Simulation summary

At the GGA-PBEsol level, triclinic Cs2H2SSe (P-1) shows a formation energy from the elements of -0.8 eV/atom. At the HSE level, hexagonal MgCuP (P63mc) (remark: doubtful: it includes the strain energy of another functional's geometry) shows a formation energy from the elements of -0.5 eV/atom. At the r2SCAN+D3(BJ) level, tetragonal Y3AgZn2 (P4/mmm) shows a formation energy from the elements of -0.4 eV/atom. According to GGA-PBEsol, cubic SrCaSi (F-43m) has a formation energy from the elements of -0.4 eV/atom. At the GGA-PBEsol level, orthorhombic YScGa (Pnma) shows a formation energy from the elements of -0.5 eV/atom. According to r2SCAN+D3(BJ), triclinic ZrSe2I2 (P-1) has a formation energy from the elements of -1.2 eV/atom. At the SOGGA level, trigonal Np2TaRh9 (P-3m1) (remark: doubtful: the cell isn't fully relaxed) shows a formation energy from the elements of -0.4 eV/atom. According to GGA-PBEsol, monoclinic BeZnSi2As4 (C2) has a formation energy from the elements of -0.2 eV/atom. According to MACE-MPA-0 (machine-learned potential), orthorhombic TaV2Ge6 (C222) has a formation energy from the elements of -0.2 eV/atom. At the BEEF-vdW level, PtAg2 (P2/m) (remark: doubtful: it includes the strain energy of another functional's geometry) shows a formation energy from the elements of 0.0 eV/atom. At the HSE level, hexagonal CaYPt4In2 (P-6m2) (remark: doubtful: it includes the strain energy of another functional's geometry) shows a formation energy from the elements of -1.0 eV/atom. At the r2SCAN+SOC level, Zr8Au (I4/mmm) shows a formation energy from the elements of -0.1 eV/atom. At the r²SCAN level, tetragonal Hf3MoRu2 (P4/mmm) shows a formation energy from the elements of -0.6 eV/atom. At the HSE level, orthorhombic BiSb3Te6 (Imm2) (remark: doubtful: it includes the strain energy of another functional's geometry) shows a formation energy from the elements of 0.0 eV/atom. According to PET-OMAD-S (machine-learned potential), HfZr3NbN5 (I4mm) has a formation energy from the elements of -1.8 eV/atom. At the WC level, TiNi2Al (Fm-3m) (remark: doubtful: it includes the strain energy of another functional's geometry) shows a formation energy from the elements of -0.6 eV/atom.